LiAcCd2O4 (Cmcm) by r²SCAN shifted to the HSE06 gap => onset of direct absorption at 1 per μm 3.29 eV, calculated onset above band gap 0.55 eV, onset of direct absorption at 10 per μm 3.99 eV, direct absorption at 589 nm 0.00 per μm, efficiency of an ideal solar cell 0.5 μm thick by direct absorption 2.0 %
monoclinic IrLi2MnO6 (C2, No. 5) by r²SCAN+U shifted to the HSE06 gap => calculated onset above band gap 0.17 eV, onset of direct absorption at 10 per μm 2.39 eV, direct absorption at 589 nm 5.0 per μm, efficiency of an ideal solar cell 0.5 μm thick by direct absorption 19.1 %